Q: What does DFT-HSE06 give for PrHS (#194) (remark: 4f levels left out)?
A: The calculated band gap is 2.88 eV.

Q: What does DFT-r2SCAN give for Ni3P (I-4)?
A: The calculated band gap is 0.00 eV.
When Ni3P (I-4) is measured, the band gap is 0 eV (a metal, no gap).

Task: estimate the DFT-r2SCAN result for Hf3N (R-3m).
Answer: calculated band gap 0.00 eV

Task: estimate the DFT-HSE06 result for TlInTeO₆ (#150).
Answer: calculated band gap 1.89 eV

Q: What does DFT-r2SCAN give for WC-type NbN (P-6m2)?
A: The calculated band gap is 0.00 eV.
Experiment gives NbN (phase not stated) a band gap of 0 eV (a metal, no gap).

Task: estimate the DFT-r2SCAN result for Ca2TbMgMn3As3O3 (P4/nmm) (remark: 4f levels left out).
Answer: calculated band gap 0.53 eV

Q: What does DFT-r2SCAN give for TaB (#194)?
A: The calculated band gap is 0.00 eV.
In experiments on TaB (Cmcm), the band gap is 0 eV (a metal, no gap).

Task: estimate the DFT-HSE06 result for Mg₂NiO₄ (#91).
Answer: calculated band gap 3.17 eV

Q: What does DD-r2SCANH with spin-orbit coupling give for NaCdZnAlS₄ (#82)?
A: The calculated band gap is 4.08 eV.

Q: What does DFT-HSE06 give for Ca₄Hf₃GeO₁₂ (#2)?
A: The calculated band gap is 5.87 eV.

Task: estimate the DFT-HSE06 result for ordered Ga₀.₈₇₅Al₀.₁₂₅Sb (#216).
Answer: calculated band gap 0.93 eV

Q: What does DFT (LDA) give for YGa3 (Pm-3m)?
A: The calculated band gap is 0.00 eV.